compound	method	remark	dissociation energy at 0 K [eV]
splitting of gaseous InF⁻ into a neutral indium atom and a singly charged fluorine anion	ωB97M-V//ωB97X-D3(BJ)	not checked against measurements	2.20